Simulation summary

Ge₂SbGaTe₅ in P3m1, no. 156 (biaxial ε∥ = +1.5%, (0001) plane) was studied in DFT (LDA), where its energy difference ΔE with respect to the unstrained lattice equals 2.480 meV per atom and its avg. in-plane stress (+ = tension) equals 1.051 GPa. Within DFT-PBE, Sr₃ZrTi₂O₉ in P4/mmm, no. 123 (biaxial ε∥ = +2.4%, (001) plane) is found to have an energy difference ΔE with respect to the unstrained lattice of 14.99 meV per atom and an avg. in-plane stress (+ = tension) of 7.410 GPa. Cr₂WMoN₄ in Cm, no. 8 (biaxial ε∥ = +2.4%, (100) plane) was studied in LAK (remark: doubtful: the cells may differ in a second way, such as a distortion that only some of them made, so their differences needn't come from the stated change), where its energy difference ΔE with respect to the unstrained lattice equals 21.10 meV per atom. Within CHGNet 0.3.0 (machine-learned potential), MnCoB₂ in Pmn2₁, no. 31 (uniaxial [001] strain of +2.4%, laterally clamped) is found to have an energy difference ΔE with respect to the unstrained lattice of 4.431 meV per atom and an applied uniaxial stress (σ > 0 for tension) of 7.259 GPa. GaAlAsSb in P3m1, no. 156 (uniaxial [1-100] strain of +1%) was studied in SevenNet-0+D3(BJ) (machine-learned potential), where its energy difference ΔE with respect to the unstrained lattice equals 0.465 meV per atom and its applied uniaxial stress (σ > 0 for tension) equals 0.584 GPa. spinel Co₃O₄ (uniaxial [001] strain of -0.75%) was studied in DFT-PBE (remark: doubtful), where its energy difference ΔE with respect to the unstrained lattice equals 0.073 meV per atom and its applied uniaxial stress (σ > 0 for tension) equals -0.329 GPa. Within PET-OMat-S+D3(BJ) (machine-learned potential), 1T-SnSe2 in P-3m1 (-2.25% uniaxial strain along [1-100]) is found to have an energy difference ΔE with respect to the unstrained lattice of 3.846 meV per atom and an applied uniaxial stress (σ > 0 for tension) of -2.181 GPa. Within AM05, MgZnO₂ in Pmn2₁, no. 31 (biaxial ε∥ = -0.8%, (001) plane) is found to have an energy difference ΔE with respect to the unstrained lattice of 0.757 meV per atom and an avg. in-plane stress (+ = tension) of -1.415 GPa. Within DFT-PBE, Fe₄GeSi₃ in R3, no. 146 (biaxial ε∥ = +3%, (0001) plane) is found to have an energy difference ΔE with respect to the unstrained lattice of 25.42 meV per atom and an avg. in-plane stress (+ = tension) of 11.11 GPa. Within PET-OMat-S+D3(BJ) (machine-learned potential), Al₂AsSb in R3m, no. 160 (biaxial ε∥ = -1.6%, (0001) plane) is found to have an energy difference ΔE with respect to the unstrained lattice of 5.448 meV per atom and an avg. in-plane stress (+ = tension) of -2.151 GPa. Cd2I3Cl in R-3m (+1.6% biaxial strain in the (0001) plane, other dimensions held) was studied in vdW-DF-cx, where its energy difference ΔE with respect to the unstrained lattice equals 3.259 meV per atom and its avg. in-plane stress (+ = tension) equals 0.940 GPa. HfZrNbN₃ in Imm2, no. 44 (under biaxial strain of +2.25% in the (100) plane, other dimensions fixed) was studied in SevenNet-0 (machine-learned potential), where its energy difference ΔE with respect to the unstrained lattice equals 22.57 meV per atom and its avg. in-plane stress (+ = tension) equals 13.03 GPa.